Calculated properties

When a neutral Te-site vacancy (site 4 of 4) in monoclinic PbCd₂SeTe₂ [Cm] (36-atom cell, from the pure elements) is calculated with SCAN (remark: doubtful: it includes the strain energy of another functional's geometry), the formation energy E_f is 2.28 eV. When a neutral W-on-Mo antisite in hexagonal ordered W₀.₅Mo₀.₅S₂ [P6̄m2] (24-atom cell, from the pure elements) is calculated with r²SCAN+rVV10 (remark: doubtful: it includes the strain energy of another functional's geometry), the formation energy E_f is 0.23 eV. When monoclinic InAlGa₂O₆ [Cm] is calculated with DFT (PBEsol), the unit cell dimension a is 11.45 Å, the lattice constant b is 3.061 Å and the cell length c is 6.375 Å. We ran revPBE on rhombohedral HfZr₂TiN₄ [R3m] (remark: doubtful: it includes the strain energy of another functional's geometry) and found that its heat of formation is -1.77 eV atom⁻¹.